DFT results

According to r2SCAN, CsCl-type MnHg has a reflectance (450 nm) of 54 %, a reflectance (550 nm) of 36 %, a reflectance (633 nm) of 49 % and a reflectance (650 nm) of 53 %.

According to r2SCAN+rVV10, trigonal Cs3Ag2SrBr9 (#164) has a reflectance (450 nm) of 4 %, a reflectance (550 nm) of 3 %, a reflectance (633 nm) of 23 % and a reflectance (650 nm) of 21 %.

At the r2SCAN level, orthorhombic Hf2NiN (#63) shows a reflectance (450 nm) of 45 %, a reflectance (550 nm) of 45 %, a reflectance (633 nm) of 47 % and a reflectance (650 nm) of 49 %.

At the r2SCAN level, LaAg4Al2 (I4/mmm) shows a reflectance (450 nm) of 54 %, a reflectance (550 nm) of 59 %, a reflectance (633 nm) of 57 % and a reflectance (650 nm) of 57 %.

According to r2SCAN, tetragonal SrRh2InSi (#129) has a reflectance (450 nm) of 50 %, a reflectance (550 nm) of 53 %, a reflectance (633 nm) of 60 % and a reflectance (650 nm) of 61 %.

At the r2SCAN level, orthorhombic Ga4Al5 (#65) shows a reflectance (450 nm) of 89 %, a reflectance (550 nm) of 88 %, a reflectance (633 nm) of 88 % and a reflectance (650 nm) of 88 %.

According to r2SCAN, LaY2Ru2 (P4/mbm) has a reflectance (450 nm) of 57 %, a reflectance (550 nm) of 57 %, a reflectance (633 nm) of 58 % and a reflectance (650 nm) of 57 %.

At the r2SCAN level, La15Mg4In (P4/mmm) shows a reflectance (450 nm) of 65 %, a reflectance (550 nm) of 72 %, a reflectance (633 nm) of 72 % and a reflectance (650 nm) of 72 %.

According to r2SCAN, rhombohedral SrNi2P (#166) has a reflectance (450 nm) of 43 %, a reflectance (550 nm) of 43 %, a reflectance (633 nm) of 51 % and a reflectance (650 nm) of 52 %.

At the r2SCAN level, Nb10Ge6N (P-31m) shows a reflectance (450 nm) of 48 %, a reflectance (550 nm) of 54 %, a reflectance (633 nm) of 59 % and a reflectance (650 nm) of 59 %.

According to r2SCAN, tetragonal Ca2CoAuN (#123) has a reflectance (450 nm) of 42 %, a reflectance (550 nm) of 45 %, a reflectance (633 nm) of 46 % and a reflectance (650 nm) of 45 %.

At the r2SCAN level, tetragonal Y2MgIn9 (#123) shows a reflectance (450 nm) of 75 %, a reflectance (550 nm) of 78 %, a reflectance (633 nm) of 79 % and a reflectance (650 nm) of 79 %.

According to r2SCAN, MgTa5C6 (C2/m) has a reflectance (450 nm) of 35 %, a reflectance (550 nm) of 38 %, a reflectance (633 nm) of 41 % and a reflectance (650 nm) of 42 %.

At the r2SCAN level, orthorhombic CaAuSi (#44) shows a reflectance (450 nm) of 42 %, a reflectance (550 nm) of 46 %, a reflectance (633 nm) of 42 % and a reflectance (650 nm) of 42 %.

At the r2SCAN level, Pd4Cu3Ag2 (C2/m) shows a reflectance (450 nm) of 53 %, a reflectance (550 nm) of 59 %, a reflectance (633 nm) of 62 % and a reflectance (650 nm) of 63 %.

According to r2SCAN+rVV10, monoclinic AuSbSe (#8) has a reflectance (450 nm) of 56 %, a reflectance (550 nm) of 59 %, a reflectance (633 nm) of 58 % and a reflectance (650 nm) of 57 %.